Relaxed structures from a DFT study of an O vacancy near the interface of amorphous Al2O3 on ZnO(11-20)

They can include metastable forms and reference structures, such as a clean host or a free molecule. Learned potentials proposed many of the starting structures, and made any amorphous part.

A periodic cell (Al50O138Zn64), relaxed in r2SCAN:
252
Lattice="11.2082 0 0 0 10.4233 0 0 0 24.4161" pbc="T T T"
Zn 7.496 2.767 0.287
O 9.666 1.731 0.614
Zn 3.833 5.186 0.628
O 3.977 7.184 0.561
O 7.547 10.042 0.633
Zn 9.527 10.196 0.612
O 7.496 4.702 0.741
Zn 1.864 2.632 0.799
O 1.873 4.641 0.771
Zn 2.018 7.927 0.798
O 2.01 9.831 0.817
O 3.787 2.092 0.87
O 9.385 7.321 0.858
Zn 3.76 0.072 0.963
Zn 9.284 5.277 0.952
Zn 7.483 7.894 1.016
O 6.731 2.13 2.179
Zn 6.731 0.187 2.315
Zn 10.342 2.531 2.265
O 4.764 4.706 2.294
Zn 6.623 5.432 2.263
Zn 5.065 7.77 2.281
O 4.91 9.773 2.344
O 1.038 1.988 2.402
Zn 4.895 2.741 2.399
O 10.397 4.535 2.369
O 1.108 7.194 2.438
Zn 10.463 7.832 2.419
O 10.389 9.788 2.354
Zn 1.032 10.422 2.353
Zn 1.026 5.241 2.481
Zn 7.512 7.766 3.746
Zn 7.614 2.687 3.841
O 3.921 1.983 3.934
O 9.457 1.977 3.934
O 7.561 4.663 3.875
O 3.958 7.237 3.858
O 7.603 9.766 3.874
Zn 3.918 10.415 3.943
Zn 2.041 2.585 3.987
O 2.035 4.569 4.005
Zn 9.451 5.2 3.99
Zn 3.874 5.261 3.958
O 9.418 7.18 3.964
Zn 2.078 7.856 4.001
O 2.042 9.824 3.979
Zn 9.461 10.413 3.962
O 6.723 1.973 5.484
Zn 10.432 2.575 5.539
O 4.822 4.582 5.548
Zn 6.687 5.223 5.535
O 6.715 7.203 5.492
Zn 4.845 7.82 5.535
Zn 6.723 10.406 5.518
O 1.097 1.963 5.599
Zn 4.855 2.598 5.557
O 10.428 4.558 5.57
Zn 1.083 5.198 5.618
O 1.096 7.179 5.589
Zn 10.414 7.794 5.554
O 4.849 9.792 5.553
O 10.427 9.774 5.566
Zn 1.085 10.405 5.589
Zn 7.662 2.558 7.116
O 7.643 4.542 7.114
O 3.914 7.162 7.148
Zn 7.651 7.779 7.136
O 7.654 9.755 7.128
O 9.53 1.93 7.178
O 3.92 1.954 7.163
Zn 2.046 2.572 7.213
O 2.034 4.552 7.215
Zn 3.897 5.182 7.181
Zn 9.516 5.156 7.216
O 9.515 7.136 7.184
Zn 2.036 7.782 7.217
O 2.038 9.76 7.191
Zn 3.904 10.397 7.163
Zn 9.521 10.371 7.219
Zn 6.72 5.157 8.733
O 6.757 1.909 8.753
Zn 10.476 2.515 8.8
Zn 4.895 2.558 8.763
O 4.849 4.54 8.787
O 10.458 4.496 8.818
O 6.737 7.137 8.796
Zn 10.467 7.746 8.791
Zn 4.863 7.77 8.77
O 4.864 9.743 8.75
O 10.457 9.723 8.834
Zn 6.741 10.347 8.771
Zn 1.107 10.374 8.816
O 1.151 1.933 8.854
Zn 1.113 5.133 8.859
O 1.132 7.118 8.85
Zn 7.731 2.499 10.348
O 7.674 4.481 10.295
O 7.702 9.67 10.338
Zn 3.902 10.369 10.347
O 9.589 1.819 10.428
O 3.99 1.931 10.38
Zn 3.919 5.132 10.414
O 3.959 7.113 10.396
O 9.561 7.06 10.397
Zn 2.087 7.74 10.449
Zn 7.694 7.704 10.423
O 2.05 9.706 10.389
Zn 2.118 2.538 10.473
O 2.046 4.53 10.478
Zn 9.55 5.066 10.482
Zn 9.579 10.244 10.542
O 4.933 9.727 11.898
O 6.8 1.82 12.015
Zn 10.64 2.356 11.999
Zn 4.896 2.483 12.05
Zn 6.818 5.075 11.974
Zn 4.877 7.736 12.033
Zn 6.824 10.211 12.043
O 1.315 1.78 12.131
O 10.532 4.335 12.065
O 4.914 4.505 12.056
Zn 10.467 7.599 12.061
Zn 1.205 10.23 12.134
Zn 1.162 5.085 12.215
O 1.226 7.147 12.223
O 6.732 7.059 12.203
O 10.532 9.585 12.195
O 8.014 4.115 13.108
O 9.219 6.495 13.173
O 8.081 9.248 13.163
O 2.673 9.404 13.197
O 9.31 1.522 13.409
O 3.743 1.6 13.366
Al 7.76 2.432 13.408
O 2.485 4.165 13.366
O 3.766 6.773 13.384
Al 4.166 10.313 13.486
Al 9.662 4.814 13.633
Al 4.024 5.015 13.564
Al 7.852 7.548 13.556
Al 2.3 7.75 13.572
Al 2.188 2.397 13.739
Al 9.596 9.932 13.894
O 0.576 2.871 14.349
O 0.211 5.538 14.34
O 5.544 9.965 14.444
O 11.101 0.256 14.607
Al 10.398 1.945 14.84
O 6.797 1.991 14.809
O 4.922 4.217 14.841
O 9.943 8.326 14.818
O 9.517 3.705 15.074
Al 11.151 7.063 15.15
O 1.37 8.112 15.085
Al 1.276 4.341 15.306
O 7.519 7.32 15.314
Al 6.789 0.258 15.378
O 8.554 10.37 15.512
O 2.429 0.358 15.736
O 2.731 5.547 15.706
Al 0.99 9.85 15.713
O 2.511 2.986 15.775
Al 6.162 3.213 15.941
Al 3.784 4.149 16.245
O 6.863 4.853 16.254
O 4.97 7.705 16.333
Al 8.972 7.811 16.26
Al 6.31 6.529 16.418
O 10.13 1.82 16.605
O 10.298 6.661 16.64
Al 9.958 3.578 16.783
Al 3.164 1.505 16.866
O 4.655 2.674 16.913
O 0.349 4.373 16.875
Al 3.434 6.737 16.984
O 6.332 0.069 17.065
Al 9.445 0.187 17.09
O 11.087 9.732 17.214
O 7.268 2.743 17.357
O 4.531 5.359 17.475
Al 5.023 9.124 17.631
O 1.724 6.819 17.741
O 8.695 8.792 17.677
O 3.938 0.069 17.871
Al 7.411 4.573 17.921
Al 0.173 5.915 17.989
O 7.189 6.579 18.004
Al 7.014 1.255 18.233
O 9.181 4.429 18.156
O 3.875 7.889 18.419
O 2.154 1.617 18.453
O 8.67 0.74 18.627
O 2.769 4.17 18.914
Al 7.583 8.082 18.877
Al 11.101 9.041 18.873
Al 1.319 3.061 19.136
Al 4.494 4.51 19.056
O 10.68 7.316 19.139
Al 2.832 0.153 19.213
O 6.25 4.172 19.244
Al 2.355 7.661 19.161
O 6.14 9.104 19.153
O 1.63 9.256 19.318
O 10.862 2.388 19.387
O 0.375 4.757 19.409
Al 9.961 3.953 19.752
O 6.283 1.471 19.93
Al 9.674 1.266 20.099
O 10.381 9.957 20.21
O 8.636 2.783 20.331
Al 6.959 3.134 20.528
O 2.174 6.66 20.514
O 8.148 7.732 20.505
Al 5.726 10.25 20.464
Al 2.324 4.822 20.705
Al 9.795 6.965 20.661
O 3.918 10.306 20.679
O 4.191 4.751 20.809
O 1.756 3.057 20.912
O 9.479 5.23 20.923
O 6.876 4.382 21.82
O 11.026 7.645 21.789
O 6.639 9.643 21.864
O 1.377 0.165 22.049
O 10.123 1.186 21.994
Al 10.869 9.938 21.976
Al 5.287 5.089 22.129
Al 7.11 7.786 22.141
Al 1.639 1.971 22.236
O 5.462 6.85 22.171
Al 1.594 7.117 22.169
O 1.821 5.295 22.399
Al 3.139 10.116 22.364
Al 8.646 4.949 22.514
O 2.935 8.277 22.571
O 3.297 1.578 22.748
O 8.485 6.789 22.78
O 8.772 3.325 23.177
Al 10.104 2.267 23.404
Al 4.589 7.927 23.438
O 0.665 2.752 23.533
O 4.627 4.174 23.524
O 10.145 9.234 23.455
O 10.295 5.342 23.631
Al 10.187 7.381 23.578
O 4.53 9.811 23.596
Al 6.372 10.161 23.637
O 6.129 1.578 23.651
Al 4.556 2.395 23.692
Al 0.839 5.129 23.812
O 6.412 8.231 23.854
O 0.861 7.02 23.95

A periodic cell (Al50O138Zn64, charge +1, net moment 1 μB), relaxed in r2SCAN:
252
Lattice="11.2082 0 0 0 10.4233 0 0 0 24.4161" pbc="T T T"
Zn 7.509 2.752 0.229
O 3.96 7.186 0.533
O 9.696 1.764 0.597
Zn 3.814 5.183 0.6
O 7.578 10.084 0.582
Zn 9.588 10.239 0.586
O 7.526 4.704 0.685
O 3.785 2.107 0.849
Zn 1.862 2.642 0.794
O 1.871 4.641 0.755
Zn 1.969 7.942 0.756
Zn 7.661 7.994 0.797
O 2.009 9.835 0.829
Zn 3.749 0.102 0.924
Zn 9.316 5.267 0.935
O 9.448 7.306 0.864
O 6.733 2.163 2.179
Zn 4.801 7.856 2.224
Zn 6.753 0.2 2.278
Zn 10.359 2.545 2.264
O 4.724 4.686 2.286
Zn 6.622 5.054 2.269
O 4.914 9.815 2.322
O 10.393 9.8 2.345
Zn 1.046 0.006 2.372
O 1.05 1.992 2.397
Zn 4.861 2.695 2.4
O 10.406 4.545 2.368
O 1.138 7.203 2.435
Zn 10.504 7.849 2.43
Zn 1.04 5.25 2.465
O 3.916 1.986 3.948
O 9.482 1.991 3.934
Zn 7.632 2.643 3.876
O 7.586 4.643 3.907
O 3.966 7.233 3.868
O 7.615 9.819 3.866
Zn 3.92 0.005 3.959
Zn 9.501 0.018 3.967
Zn 2.034 2.595 3.996
O 2.031 4.576 3.999
Zn 9.48 5.191 4.002
Zn 3.868 5.253 3.972
O 9.479 7.176 3.977
Zn 2.071 7.856 4.024
Zn 7.664 7.874 3.976
O 2.052 9.822 3.985
Zn 6.72 0.005 5.548
O 6.726 1.981 5.501
O 4.831 4.588 5.545
O 6.723 7.196 5.531
O 4.86 9.791 5.547
O 1.107 1.962 5.603
Zn 4.855 2.606 5.575
Zn 10.447 2.58 5.563
O 10.439 4.561 5.581
Zn 1.096 5.19 5.633
Zn 6.694 5.214 5.566
O 1.123 7.171 5.605
Zn 4.852 7.823 5.555
Zn 10.46 7.796 5.6
O 10.437 9.773 5.565
Zn 1.099 10.409 5.607
Zn 7.676 2.561 7.144
O 7.657 4.542 7.126
O 7.664 9.75 7.125
O 3.93 1.948 7.167
O 9.539 1.925 7.182
Zn 2.058 2.566 7.23
O 2.048 4.545 7.217
Zn 3.908 5.178 7.197
Zn 9.528 5.154 7.238
O 9.526 7.136 7.193
O 3.931 7.157 7.153
Zn 2.057 7.779 7.245
Zn 7.664 7.778 7.202
O 2.05 9.755 7.194
Zn 3.914 10.393 7.175
Zn 9.532 10.37 7.233
O 4.878 9.736 8.748
O 6.766 1.901 8.76
Zn 4.905 2.55 8.776
Zn 10.487 2.509 8.815
O 4.861 4.531 8.787
O 10.471 4.489 8.823
Zn 6.73 5.148 8.757
O 6.743 7.127 8.821
Zn 10.482 7.74 8.814
Zn 4.872 7.765 8.79
O 10.468 9.716 8.834
Zn 6.752 10.342 8.787
Zn 1.118 10.368 8.83
O 1.161 1.924 8.857
Zn 1.125 5.124 8.871
O 1.143 7.109 8.857
O 7.69 4.469 10.301
O 7.715 9.662 10.34
O 9.601 1.81 10.431
O 4 1.921 10.382
Zn 7.744 2.489 10.362
Zn 3.93 5.122 10.421
O 3.967 7.102 10.4
O 9.57 7.051 10.404
O 2.062 9.695 10.39
Zn 3.912 10.36 10.354
Zn 2.129 2.529 10.485
O 2.059 4.519 10.478
Zn 9.563 5.058 10.496
Zn 2.096 7.731 10.465
Zn 7.705 7.697 10.454
Zn 9.591 10.236 10.553
O 4.944 9.718 11.895
O 6.812 1.811 12.018
Zn 10.652 2.348 12.007
Zn 6.832 5.068 11.983
Zn 4.888 7.73 12.04
O 1.326 1.771 12.134
Zn 4.909 2.473 12.055
O 10.546 4.327 12.069
O 4.931 4.495 12.051
Zn 10.479 7.591 12.071
Zn 1.218 10.223 12.142
Zn 6.832 10.204 12.054
Zn 1.174 5.076 12.221
O 1.237 7.137 12.227
O 6.743 7.051 12.208
O 10.547 9.576 12.194
O 8.03 4.107 13.109
O 9.23 6.488 13.177
O 8.1 9.239 13.156
O 2.688 9.392 13.194
O 9.324 1.517 13.408
O 3.755 1.591 13.365
Al 7.774 2.426 13.411
O 2.501 4.156 13.358
O 3.779 6.764 13.383
Al 4.177 10.305 13.486
Al 9.676 4.807 13.639
Al 4.038 5.007 13.556
Al 7.865 7.543 13.561
Al 2.313 7.74 13.575
Al 2.203 2.392 13.744
Al 9.61 9.927 13.894
O 0.222 5.531 14.347
O 0.589 2.868 14.351
O 5.566 9.959 14.431
O 11.116 0.252 14.604
Al 10.411 1.94 14.841
O 6.806 1.99 14.809
O 4.935 4.216 14.836
O 9.955 8.322 14.82
O 9.53 3.701 15.078
Al 11.164 7.059 15.149
O 1.384 8.108 15.086
Al 1.283 4.334 15.31
O 7.527 7.322 15.316
Al 6.803 0.256 15.37
O 8.566 10.367 15.505
O 2.45 0.353 15.727
O 2.735 5.544 15.704
Al 1.007 9.849 15.707
O 2.53 2.981 15.765
Al 6.176 3.219 15.935
Al 3.796 4.154 16.238
O 6.877 4.858 16.246
O 4.976 7.713 16.32
Al 8.982 7.803 16.26
Al 6.31 6.53 16.413
O 10.141 1.815 16.605
O 10.308 6.651 16.637
Al 9.965 3.571 16.787
Al 3.179 1.509 16.852
O 4.669 2.687 16.921
O 0.366 4.355 16.892
Al 3.44 6.745 16.97
O 6.344 0.07 17.057
Al 9.455 0.183 17.081
O 11.101 9.735 17.207
O 7.287 2.752 17.352
O 4.55 5.374 17.459
Al 5.031 9.13 17.613
O 1.731 6.824 17.732
O 8.711 8.793 17.676
O 3.956 0.083 17.867
Al 7.425 4.584 17.911
Al 0.185 5.916 17.98
O 7.198 6.584 17.999
Al 7.023 1.262 18.218
O 9.194 4.439 18.157
O 2.154 1.619 18.428
O 3.88 7.903 18.404
O 8.676 0.741 18.62
O 2.772 4.177 18.876
Al 7.589 8.088 18.866
Al 11.109 9.053 18.863
Al 4.501 4.506 19.028
Al 1.321 3.066 19.095
O 10.693 7.328 19.125
Al 2.362 7.674 19.145
O 6.146 9.106 19.145
Al 2.835 0.163 19.193
O 6.259 4.182 19.232
O 1.636 9.268 19.316
O 10.864 2.403 19.371
O 0.388 4.775 19.424
Al 9.967 3.965 19.75
O 6.29 1.48 19.919
Al 9.678 1.277 20.078
O 10.388 9.966 20.208
O 8.644 2.792 20.332
Al 5.723 10.261 20.438
Al 6.964 3.143 20.508
O 2.184 6.673 20.498
O 8.153 7.733 20.501
Al 9.807 6.97 20.627
Al 2.312 4.83 20.657
O 3.917 10.319 20.668
O 4.186 4.755 20.781
O 1.765 3.057 20.874
O 9.467 5.247 20.918
O 6.87 4.394 21.807
O 11.022 7.625 21.781
O 6.632 9.649 21.849
O 10.134 1.202 21.991
Al 10.872 9.958 21.967
O 1.374 0.187 22.054
Al 5.278 5.103 22.096
Al 1.597 7.105 22.148
Al 7.103 7.795 22.105
Al 1.64 1.997 22.209
O 5.457 6.867 22.156
Al 3.132 10.133 22.337
O 1.829 5.287 22.368
Al 8.622 4.963 22.498
O 2.922 8.289 22.563
O 3.291 1.599 22.736
O 8.455 6.806 22.814
O 8.763 3.332 23.153
Al 10.113 2.3 23.378
Al 4.57 7.942 23.406
O 10.165 9.229 23.45
O 0.668 2.827 23.5
O 4.631 4.195 23.508
Al 10.221 7.365 23.545
O 6.121 1.595 23.639
O 10.291 5.34 23.605
O 4.517 9.829 23.575
Al 6.357 10.187 23.602
Al 4.55 2.42 23.666
Al 0.836 5.065 23.764
O 6.38 8.259 23.85
O 0.866 6.991 23.929

A periodic cell (Al50O138Zn64, charge +2), relaxed in r2SCAN:
252
Lattice="11.2082 0 0 0 10.4233 0 0 0 24.4161" pbc="T T T"
Zn 7.485 2.754 0.179
Zn 7.865 8.03 0.407
O 3.906 7.179 0.506
O 7.593 10.101 0.524
O 9.708 1.788 0.591
Zn 3.791 5.171 0.595
Zn 9.621 10.276 0.579
O 1.848 4.638 0.743
O 7.52 4.706 0.675
Zn 1.893 7.954 0.73
O 3.763 2.123 0.835
Zn 1.839 2.65 0.797
Zn 3.732 0.138 0.893
Zn 9.319 5.243 0.923
O 9.499 7.282 0.869
O 2.009 9.827 0.872
Zn 6.763 0.178 2.238
O 6.711 2.165 2.194
Zn 4.421 7.969 2.194
Zn 10.354 2.557 2.27
O 4.698 4.667 2.283
Zn 6.613 4.773 2.277
O 4.896 9.832 2.312
O 10.382 9.807 2.346
Zn 1.04 0.012 2.405
O 1.041 1.993 2.4
Zn 4.812 2.656 2.41
O 10.396 4.553 2.371
O 1.137 7.21 2.442
Zn 1.033 5.255 2.456
Zn 10.504 7.862 2.452
O 9.484 2.002 3.941
Zn 7.628 2.607 3.913
O 7.583 4.623 3.927
O 3.945 7.231 3.88
O 7.609 9.837 3.867
Zn 3.903 0.018 3.984
Zn 9.517 0.043 3.975
O 3.89 1.986 3.967
Zn 2.008 2.604 4.011
O 2.014 4.582 3.995
Zn 3.857 5.242 3.974
Zn 9.475 5.176 4.015
O 9.514 7.169 4.008
O 2.043 9.813 4.004
Zn 2.031 7.849 4.064
Zn 7.843 8.003 4.331
O 6.706 1.988 5.524
O 4.818 4.592 5.545
O 4.85 9.784 5.549
Zn 6.69 0.029 5.578
O 1.094 1.959 5.612
Zn 4.833 2.614 5.597
Zn 10.438 2.584 5.591
O 10.429 4.561 5.594
Zn 1.092 5.17 5.65
Zn 6.684 5.194 5.586
O 1.133 7.152 5.64
O 6.704 7.181 5.592
Zn 4.835 7.822 5.578
O 10.423 9.762 5.568
Zn 1.088 10.41 5.633
Zn 10.498 7.788 5.664
O 7.647 4.538 7.142
O 7.653 9.733 7.121
O 3.918 1.936 7.174
O 9.525 1.914 7.19
Zn 7.668 2.562 7.176
O 2.042 4.532 7.226
Zn 3.897 5.171 7.214
O 3.927 7.148 7.166
O 9.509 7.131 7.212
O 2.039 9.745 7.204
Zn 3.901 10.384 7.193
Zn 2.048 2.555 7.252
Zn 9.519 5.147 7.262
Zn 2.06 7.772 7.288
Zn 7.649 7.767 7.295
Zn 9.52 10.362 7.252
O 6.754 1.887 8.77
Zn 4.893 2.536 8.793
Zn 10.476 2.498 8.833
O 4.85 4.515 8.792
O 10.461 4.477 8.833
Zn 6.716 5.129 8.784
Zn 10.474 7.73 8.845
Zn 4.855 7.755 8.818
O 4.87 9.723 8.751
O 10.456 9.703 8.839
Zn 6.742 10.332 8.805
Zn 1.105 10.358 8.85
O 1.148 1.911 8.866
Zn 1.115 5.11 8.886
O 1.131 7.095 8.873
O 6.721 7.107 8.869
O 7.685 4.451 10.313
O 7.707 9.65 10.346
O 9.591 1.795 10.439
O 3.987 1.905 10.389
Zn 7.734 2.473 10.38
Zn 3.918 5.106 10.432
O 9.557 7.037 10.418
O 3.95 7.086 10.413
O 2.053 9.679 10.396
Zn 3.9 10.347 10.365
Zn 2.118 2.516 10.501
O 2.05 4.504 10.483
Zn 9.554 5.044 10.514
Zn 2.082 7.716 10.489
Zn 7.695 7.688 10.498
Zn 9.58 10.224 10.569
O 4.934 9.703 11.896
O 6.801 1.798 12.027
Zn 10.641 2.337 12.019
Zn 6.824 5.055 11.997
O 1.314 1.758 12.142
Zn 4.899 2.459 12.065
O 10.538 4.316 12.079
O 4.926 4.481 12.051
Zn 10.469 7.579 12.089
Zn 4.877 7.718 12.053
Zn 6.819 10.193 12.069
Zn 1.164 5.062 12.232
O 6.73 7.038 12.224
O 1.225 7.121 12.24
O 10.542 9.564 12.198
Zn 1.211 10.211 12.156
O 8.025 4.096 13.117
O 9.219 6.477 13.187
O 8.098 9.226 13.153
O 2.681 9.376 13.198
O 9.315 1.508 13.414
O 3.745 1.578 13.369
Al 7.765 2.416 13.418
O 2.496 4.142 13.352
O 3.77 6.75 13.389
Al 4.167 10.293 13.492
Al 4.031 4.993 13.553
Al 7.856 7.534 13.572
Al 2.305 7.726 13.585
Al 2.194 2.383 13.748
Al 9.667 4.797 13.65
Al 9.603 9.919 13.897
O 0.58 2.86 14.358
O 0.211 5.519 14.359
O 5.566 9.951 14.423
O 11.11 0.247 14.605
Al 10.402 1.933 14.847
O 6.794 1.986 14.815
O 4.925 4.209 14.837
O 9.949 8.315 14.825
O 9.522 3.693 15.089
O 1.377 8.1 15.094
Al 11.156 7.052 15.154
Al 1.269 4.322 15.322
O 7.514 7.324 15.323
Al 6.796 0.252 15.368
O 8.556 10.36 15.504
O 2.45 0.344 15.725
O 2.715 5.537 15.706
Al 1.003 9.844 15.706
O 2.526 2.974 15.763
Al 6.168 3.223 15.935
Al 3.785 4.157 16.235
O 6.867 4.863 16.242
O 4.96 7.719 16.31
Al 8.973 7.797 16.262
Al 6.289 6.531 16.411
O 10.129 1.806 16.611
O 10.295 6.639 16.639
Al 3.171 1.513 16.844
Al 9.946 3.559 16.799
O 4.661 2.702 16.939
O 0.359 4.33 16.917
Al 3.423 6.75 16.959
O 6.333 0.07 17.054
Al 9.442 0.177 17.078
O 11.092 9.737 17.205
O 7.285 2.76 17.351
O 4.542 5.387 17.449
Al 5.014 9.136 17.599
O 1.715 6.825 17.726
O 8.707 8.792 17.678
O 3.954 0.098 17.87
Al 7.414 4.596 17.907
Al 0.174 5.914 17.977
O 7.183 6.587 17.997
Al 7.009 1.269 18.208
O 9.182 4.449 18.164
O 2.127 1.618 18.407
O 3.86 7.918 18.389
O 8.658 0.74 18.619
O 2.749 4.18 18.845
Al 7.571 8.094 18.853
Al 11.097 9.063 18.857
Al 4.484 4.493 19.002
Al 1.296 3.069 19.057
O 10.686 7.338 19.114
Al 2.347 7.683 19.131
O 6.128 9.104 19.142
Al 2.815 0.171 19.177
O 6.246 4.191 19.225
O 1.62 9.275 19.321
O 10.839 2.414 19.362
O 0.374 4.791 19.442
Al 9.949 3.977 19.755
O 6.274 1.488 19.912
Al 9.656 1.284 20.065
O 10.37 9.971 20.211
O 8.629 2.8 20.342
Al 5.695 10.273 20.415
Al 6.946 3.151 20.495
O 2.181 6.676 20.482
O 8.135 7.73 20.496
Al 2.281 4.828 20.616
Al 9.8 6.976 20.598
O 3.892 10.335 20.66
O 1.747 3.051 20.841
O 4.162 4.745 20.757
O 9.432 5.268 20.921
O 6.846 4.407 21.803
O 11.005 7.608 21.773
O 6.595 9.65 21.836
O 10.111 1.206 21.998
Al 7.052 7.804 22.043
Al 10.852 9.97 21.965
O 1.347 0.203 22.066
Al 5.245 5.111 22.069
O 5.423 6.88 22.14
Al 1.592 7.089 22.123
Al 1.618 2.015 22.186
O 1.816 5.274 22.338
Al 3.103 10.146 22.314
Al 8.579 4.978 22.489
O 2.89 8.3 22.549
O 3.262 1.617 22.729
O 8.39 6.841 22.858
O 8.744 3.347 23.144
Al 10.096 2.32 23.364
Al 4.526 7.953 23.387
O 0.646 2.88 23.476
O 4.612 4.212 23.496
Al 10.273 7.34 23.524
O 10.165 9.214 23.457
O 6.089 1.608 23.633
Al 4.521 2.441 23.647
O 10.271 5.351 23.579
O 4.478 9.847 23.56
Al 6.317 10.203 23.58
Al 0.819 5.005 23.722
O 0.87 6.965 23.906
O 6.311 8.282 23.862
